Computed values

[DD-r2SCAN + one-dimensional multiphonon theory with HSE06 coupling] c-elemental silicon, Sn_Si-V_Si complex, total magnetic moment 1 μB for q = -1 and 0 μB for q = -2 (remark: it has rearranged away from the named sites; other routes probably dominate; such values missed their lab check badly, and real capture can be far faster): direct multiphonon electron capture cross-section at 300 K, charge state -1 = 4e-18 cm²
[HSE06 + one-dimensional multiphonon theory] monoclinic zirconium(IV) oxide, Ru_Zr defect, spin state with total moment 1 μB for defect charge -3 and 0 μB for defect charge -4, metastable form of the defect at charge -4 (remark: one charge is never the lowest (negative U); it has rearranged away from the named sites; the repulsion is overstated; such values missed their lab check badly, and real capture can be far faster): direct multiphonon electron capture cross-section at 300 K, charge state -3 = 7.5e-22 cm², direct multiphonon electron capture cross-section at 150 K, charge state -3 = 2.7e-24 cm², direct multiphonon electron capture cross-section at 450 K, charge state -3 = 9.8e-21 cm², direct multiphonon electron capture coefficient at 300 K for the defect in charge state -3 = 5e-15 cm³/s, thermal activation energy of σ_n near 300 K, electron capture at q = -3 = 0.18 eV
[HSE06 + one-dimensional multiphonon theory] m-hafnium(IV) oxide, Cu_i defect, total magnetic moment 1 μB for q = +2 and 0 μB for q = +1 (remark: one vibration describes it poorly; the host also self-traps holes; depends on where the coupling is taken; such values missed their lab check badly, and real capture can be far faster): direct multiphonon hole capture cross-section at 300 K, charge state +1 = 4.6e-19 cm², direct multiphonon hole capture cross-section at 150 K, charge state +1 = 4.6e-20 cm², direct multiphonon hole capture cross-section at 450 K, charge state +1 = 1.6e-18 cm², hole capture coefficient C_p at 300 K by direct multiphonon capture, initial charge state +1 = 3e-12 cm³/s, thermal activation energy of σ_p near 300 K, hole capture by the defect in charge state +1 = 0.08 eV
[HISS + one-dimensional multiphonon theory with HSE06 coupling] wurtzite gallium mononitride (P6_3mc, hexagonal), Sc_Ga-V_N complex, total magnetic moment 1 μB for q = 0 and 2 μB for q = -1 (remark: the spin is unsure; such values missed their lab check badly, and real capture can be far faster): direct multiphonon electron capture cross-section at 300 K, charge state 0 = 1.1e-16 cm²
[r2SCAN + one-dimensional multiphonon theory with HSE06 coupling] zinc-blende SiGe (F-43m), W on Si's site, an ordered alloy, net spin 2 μB at charge 0 and 1 μB at charge -1 (remark: the same atoms are lower as another defect; the spin is unsure; one charge would lose its carrier to a band; such values missed their lab check badly, and real capture can be far faster): direct multiphonon electron capture cross-section at 300 K, charge state 0 = 6.5e-18 cm²
[HISS + one-dimensional multiphonon theory with HSE06 coupling] 4H-carborundum, Be_Si defect, at a hexagonal (h) Si lattice site, total spin moment 2 μB in the 0 charge state and 1 μB in the -1 charge state (remark: the spin is unsure; the carrier changes its orbital on the way; from an extrapolated curve; near or past the s-wave limit, so it only shows fast capture; such values missed their lab check badly, and real capture can be far faster): direct multiphonon hole capture cross-section at 300 K, charge state -1 = 1.9e-12 cm²
[DD-r2SCAN + one-dimensional multiphonon theory with HSE06 coupling] beta-trisilicon tetranitride, Os_Si defect, spin state with total moment 1 μB for defect charge -1 and 0 μB for defect charge -2, metastable form of the defect at charge -1 (remark: one charge is never the lowest (negative U); the spin is unsure; from an extrapolated curve; other routes probably dominate; such values missed their lab check badly, and real capture can be far faster): direct multiphonon hole capture cross-section at 300 K, charge state -2 = 7.9e-20 cm²
[HSE06 + one-dimensional multiphonon theory] indium gallium zinc oxide (P2/m, monoclinic), Re_Ga defect, cation-ordered structure, total magnetic moment 1 μB for q = +3 and 2 μB for q = +2 (remark: from an extrapolated curve; other routes probably dominate; the repulsion is overstated; such values missed their lab check badly, and real capture can be far faster): direct multiphonon hole capture cross-section at 300 K, charge state +2 = 1.4e-22 cm², direct multiphonon hole capture cross-section at 150 K, charge state +2 = 2.4e-24 cm², direct multiphonon hole capture cross-section at 450 K, charge state +2 = 9e-22 cm², hole capture coefficient C_p at 300 K by direct multiphonon capture, initial charge state +2 = 1.1e-15 cm³/s, thermal activation energy of σ_p near 300 K, hole capture by the defect in charge state +2 = 0.13 eV
[HSE06 + one-dimensional multiphonon theory] β-gallium sesquioxide (C2/m, monoclinic), Ag_Ga defect, Ga sublattice position coordinated by 6 O atoms, mean separation 2.00 Å, total spin magnetization 1 μB (charge state +1), 2 μB (charge state 0) (remark: the host also self-traps holes; from an extrapolated curve; such values missed their lab check badly, and real capture can be far faster): direct multiphonon hole capture cross-section at 300 K, charge state 0 = 6.1e-15 cm², direct multiphonon hole capture cross-section at 150 K, charge state 0 = 8.6e-15 cm², direct multiphonon hole capture cross-section at 450 K, charge state 0 = 4.8e-15 cm², hole capture coefficient C_p at 300 K by direct multiphonon capture, initial charge state 0 = 3.7e-08 cm³/s, thermal activation energy of σ_p near 300 K, hole capture by the defect in charge state 0 = -0.01 eV
[DD-r2SCAN + one-dimensional multiphonon theory with HSE06 coupling] wurtzite aluminium nitride, C_N defect, total magnetic moment 1 μB for q = 0 and 0 μB for q = -1 (remark: this level is far from its measurements; from an extrapolated curve; other routes probably dominate; near or past the s-wave limit, so it only shows fast capture; such values missed their lab check badly, and real capture can be far faster): direct multiphonon hole capture cross-section at 300 K, charge state -1 = 7.6e-18 cm²
[HSE06 + one-dimensional multiphonon theory] α-quartz silicon(IV) oxide (P3_221, trigonal), Mg_Si defect, total magnetic moment 1 μB for q = +1 and 0 μB for q = 0 (remark: it has rearranged away from the named sites; the same atoms are lower as another defect; such values missed their lab check badly, and real capture can be far faster): direct multiphonon hole capture cross-section at 300 K, charge state 0 = 4.1e-15 cm², direct multiphonon hole capture cross-section at 150 K, charge state 0 = 5.9e-15 cm², direct multiphonon hole capture cross-section at 450 K, charge state 0 = 3.2e-15 cm², hole capture coefficient C_p at 300 K by direct multiphonon capture, initial charge state 0 = 2.3e-08 cm³/s, thermal activation energy of σ_p near 300 K, hole capture by the defect in charge state 0 = -0.01 eV
[DD-r2SCAN + one-dimensional multiphonon theory with HSE06 coupling] sapphire (aluminum(III) oxide), S_O defect, total magnetic moment 0 μB for q = +2 and 1 μB for q = +1 (remark: one charge is never the lowest (negative U); a lower electronic state was found; one vibration describes it poorly; such values missed their lab check badly, and real capture can be far faster): direct multiphonon hole capture cross-section at 300 K, charge state +1 = 1.3e-17 cm²
[HISS + one-dimensional multiphonon theory with HSE06 coupling] CuAu-I ordered GaInAs2 (P-4m2, tetragonal), Pt_Ga defect, total magnetic moment 1 μB for q = 0 and 0 μB for q = -1 (remark: from an extrapolated curve; other routes probably dominate; such values missed their lab check badly, and real capture can be far faster): direct multiphonon hole capture cross-section at 300 K, charge state -1 = 4e-16 cm²
[r2SCAN + one-dimensional multiphonon theory with HSE06 coupling] c-diindium trioxide, In-site vanadium, In sublattice position coordinated by 6 O atoms, mean separation 2.19 Å, total spin magnetization 1 μB (charge state +1), 2 μB (charge state 0) (remark: one charge would lose its carrier to a band; other routes probably dominate; such values missed their lab check badly, and real capture can be far faster): direct multiphonon electron capture cross-section at 300 K, charge state +1 = 2.4e-22 cm²